WC run on tetragonal Pt₆AgAu (space group P4/mmm, tetragonal), +3% biaxial strain in the (001) plane, other dimensions held finished: electronic density of states near the Fermi level (within about 0.2 eV) = 1.012 states/eV per atom
PET-OMAD-S (machine-learned potential) run on orthorhombic Mg₅Cd (space group Amm2, orthorhombic) finished: incompressibility = 39 GPa
HSE run on monoclinic Li₂CdSiS₂Se₂ (space group C2, monoclinic) finished: ρ_calc = 3.529 g/cc, average nearest-neighbour interatomic distance = 2.295 Å, a-axis lattice constant = 12.49 Å, lattice constant b = 5.616 Å, c = 5.604 Å, β (conventional cell) = 115.7 deg
GGA-PBEsol run on Sr8Ir4Fe3Co (space group R3m) finished: electronic density of states near the Fermi level (within about 0.4 eV) = 0.866 states/eV per atom, spin polarisation in the vicinity of the Fermi level = -36.04 %, maximum spin magnetic moment on a single atom = 2.220 Bohr magnetons